First-principles data

| Formula | Functional | Δz of Si from the topmost clean-surface atoms (positive outward) [Å] | Shift of Si from its lattice site [Å] | Shortest d(Si–Ir) [Å] | Si Bader charge [e] | Δr_max (host atoms) [Å] |
|---|---|---|---|---|---|---|
| single Si dopant replacing a host atom 2.2 Å under the Ir(111) surface | rev-vdW-DF2 | -2.11 | 0.07 | 2.59 | 1.10 | 0.05 |